Formula  Space group  System  Method  Remark  Result  experiment
iron monoaluminide  Pm-3m  -  r2SCAN meta-GGA  -  lattice constant a 2.850 Å; density 5.940 g/cm³; mean distance to the nearest neighbour 2.468 Å; mean distance from Fe to its 8 nearest neighbours 2.468 Å  a = 2.909 Å (CsCl type), density = 5.6 g/cm³
Mg3PtPd2  P4/mmm  -  HISS  -  density of states within about 0.4 eV of the Fermi level 0.208 states/eV per atom  -
TiAuGa  F-43m  -  TASK  -  calculated smallest direct gap 1.417 eV  -
Cs2OsZnC6N6  Fm-3m  -  TASK  -  hole mass (harmonic mean over directions) 1.729 m_e; median energy of the optical transitions 9.379 eV  -
Sr2Pd2SbAs  C2/m  -  r2SCAN meta-GGA  doubtful  density of states within about 0.4 eV of the Fermi level 0.579 states/eV per atom  -
NbCd3  Pm-3m  in the unit cell of NbIr3  HSE06 hybrid DFT  -  density of states within about 0.2 eV of the Fermi level 0.257 states/eV per atom; mean Fermi velocity 6.975 10⁵ m/s  -
Mg2Ga2Se3Te2  P-3m1  -  rev-vdW-DF2  -  elastic constant C13 13.09 GPa; elastic constant C33 51.81 GPa; elastic constant C44 14.26 GPa; Poisson's ratio (Hill average) 0.255  -
SnGe2SiO8  C2/m  -  PET-OMAD-S (machine-learned potential)  without LO-TO splitting  top optical phonon 812 cm-1  -
CaMg2Cu2  I4/mmm  -  DFT-LDA  without LO-TO splitting  top optical phonon 308 cm-1  -
Ta2W2MoN5  P3m1  -  HSE06 hybrid DFT  without LO-TO splitting  top optical phonon 586 cm-1  -
AgZn2InSe4  I-42m  under biaxial strain of -4.5% in the (001) plane, other dimensions fixed  GGA-PBEsol  -  calculated smallest direct gap 0.564 eV  -
KSnH  Ama2  -  PET-OMAD-S (machine-learned potential)  -  energy of formation -0.2 eV/atom  -
InGa3PAs3  Amm2  -  sX-LDA  -  calculated band gap 0.5 eV  -
B20 PtAl  P213  -1.6% biaxial strain in the (111) plane  PBEsol+SOC  -  density of states within about 0.2 eV of the Fermi level 0.204 states/eV per atom  -
CaSn2Sb  P4/mmm  -1.5% biaxial strain in the (001) plane  HSE06 hybrid DFT  -  calculated band gap 0.0 eV  -
Ba2SrCd2  P-3m1  in the unit cell of Ba2SrIn2  HSE06 hybrid DFT  -  calculated band gap 0.0 eV  -